Calculated properties

BaPt4Ge12 [Im-3], r2SCAN structure by PBEsol + Boltzmann transport with a constant mean free path (remark: the same calculation in r2SCAN missed its lab check) → 295 K Hall concentration (unsigned, from the mean Hall coefficient) 1.25 ×10²² cm⁻³, carrier Hall mobility normalised to a mean free path of 1 nm at 295 K 2.58 cm²/Vs